DFT results

- clean Si(100)-p(2×2) with buckled dimers, C atom (bonded to H and 2 C, and to Si of the surface) of intact adsorbed Pt(MeCp)Me3, coverage 0.85 per nm²: r2SCAN ΔSCF on r2SCAN+rVV10 geometries (remark: not checked against measurements; partly dissociated, with a bond stretched by over 18%; at best metastable, as a reacted form is lower) core-level C 1s binding-energy shift (relative to C bonded to H, 2 C and Pt in gaseous Pt(MeCp)Me3, 1.41, 1.43 and 2.33 Å from its heavy neighbours) -0.68 eV, initial-state part of the C 1s shift (relative to C bonded to H, 2 C and Pt in gaseous Pt(MeCp)Me3, 1.41, 1.43 and 2.33 Å from its heavy neighbours) 0.78 eV, final-state (screening) part of the C 1s shift (relative to C bonded to H, 2 C and Pt in gaseous Pt(MeCp)Me3, 1.41, 1.43 and 2.33 Å from its heavy neighbours) -1.46 eV
- bcc W(110) / 7 atomic planes of N-terminated rock-salt TiN(111) / hcp Ru(0001) junction, listed from the bottom up, matched at 10:9:12 surface cells, strained by up to 3.1%, each crystal's close-packed rows turned from the last one's by 0° then 29°: r2SCAN + Landauer transport (remark: this method missed its lab check on sharp joins of pure metals; an idealized interface) specific resistance 2.60 fΩ m², mean electron reflection probability (incident from the lower W) 63.8 %, mean electron reflection probability (incident from the upper Ru) 83.5 %, Landauer conductance per area 0.2827 ×10¹⁵ S/m²
- amorphous InGaZnO4 (cooled at 270 K/ps), O atom (of a hydroxyl; neighbours Zn at 1.98 Å (which has 4 O), Zn at 1.99 Å (5 O), In at 2.13 Å (5 O); H at 1.030 Å; 1.03 Å from the defect) at interstitial H (charge +1; as a hydroxyl; nearest metals Zn at 2.4 Å, Zn at 2.5 Å, Zn at 2.6 Å, Ga at 2.6 Å and In at 2.6 Å): r2SCAN with a full core hole (remark: such values missed their lab check; a learned potential made the glass) shift of the onset of the O K-edge absorption (relative to the same atom without the defect) 2.04 eV, shift of the centroid of the O K-edge absorption (relative to the same atom without the defect) 1.49 eV
- gas-phase reaction Hf(NHtBu)(NMe2)3 → Hf(NMe2)3 + NHtBu: a collision-limit estimate on CCSD(T)//PBE0-D3(BJ) (remark: not checked against measurements) log10 of an upper bound on the high-pressure rate constant in s⁻¹ (200 °C) -27.2, log10 of an upper bound on the high-pressure rate constant in s⁻¹ (300 °C) -18.9, log10 of an upper bound on the high-pressure rate constant in s⁻¹ (400 °C) -13.1
- decomposition step of surface-bound cyclic C(CHC)CH(O)CHCHCHCH to cyclic C(CHC)CH(O)CCHCHCH plus adsorbed H on Ru(10-15): RPBE//rev-vdW-DF2 activation barrier from the adsorbed reactant 1.63 eV
- ZB AsGa, hydrogen–vacancy defect pair (Hᵢ–V_Ga), charge -1, spin 1/2, about Cs symmetry, nucleus: Ga with 4 As at 2.43 to 2.47 Å, 2.43 Å from the atom with the most spin, mean of 2 alike: hybrid DFT (HSE06) (remark: probably depends on the cell's size; the isotropic part lacks core polarization) principal ⁶⁹Ga hyperfine value (smallest in size) -33.8 MHz, principal ⁶⁹Ga hyperfine value (middle in size) -37.6 MHz, principal ⁶⁹Ga hyperfine value (largest in size) -39.6 MHz
- Si DB (three Si back bonds) with the DB atom replaced by P near the HfO₂/Si(001) interface, 0.6 Å into the Si from interface 1, the upper (001) face of Si against HfO2: HISS (remark: one site in one model; shallow levels aren't counted) stable charge across the gap of Si 0.00 e
- RuTi in Pm-3m, copper diffusion by exchange with a vacancy, on Ti's site, paired with a vacancy of Ti, rich limits set by the pure elements or spontaneous vacancies, ignoring other compounds: PBEsol on r2SCAN geometries (remark: the same calculation in r2SCAN missed its lab check; may not be converged with the cell's size; an upper bound; diffusion in real samples may be far faster) activation energy of diffusion with equilibrium vacancies (Ru-rich) 5.32 eV, activation energy of diffusion with equilibrium vacancies (Ti-rich) 6.83 eV
- a-In–Ga–Zn–O with cation ratio In:Ga:Zn = 2:1:3, Zn atom (bonded to 5 O at 2.00 to 2.16 Å), defect-free, quenched sample 2: r2SCAN with semicore states (remark: such values missed their lab check; a learned potential made the glass) quadrupole coupling C_Q of ⁶⁷Zn 19.3 MHz
- anatase O₂Ti in I4₁/amd, nitrogen dopant on an oxygen site (N_O), charge 0, spin 1/2, about C2v symmetry, nucleus: Ti with 5 O at 1.92 to 2.00 Å and 1 N at 2.07 Å, 2.07 Å from the atom with the most spin: r2SCAN on HSE06 geometries (remark: this charge is never the stable one) quadrupole coupling eQVzz/h of ⁴⁷Ti -6.65 MHz, net spin on the atom (in its Voronoi cell) 0.005 electrons
- bare monoclinic HfO2(-111), ordered monolayer of the carboxylic acid C13H26O2 (R-COOH → RCOO* + H*, R = dodecyl, H* on a surface anion), 4.58 molecules per nm², 2 per cell: BEEF-vdW on rev-vdW-DF2 geometries (remark: this kind of calculation missed its lab check; such changes were mostly too negative) change in work function on coating (the step in the vacuum level, with no band bending) -1.41 eV
- amorphous SiO2 with 1.4 free OH per nm², etch step (*O)3SiF + HCl(g) → (*O)2SiClF + *OH (HCl breaking the Si-O back bond), at the Si that starts bonded to F at 1.58, O at 1.63, O at 1.63 and O at 1.65 Å, whose 1.65 Å bond breaks, 1.45 nm² cell: HSE06-D3(BJ)//r2SCAN+rVV10 (remark: r2SCAN+rVV10 missed its lab check on barriers; one patch of a glass that a learned potential made; one site of one small amorphous model; other bonds change too; the surface is metastable, as it has a lower form) activation barrier (from the adsorbed state) 1.41 eV, transition-state energy (relative to the separated reactants) 0.94 eV, reverse barrier 2.28 eV, overall barrier (largest rise from any state to a later one) 1.41 eV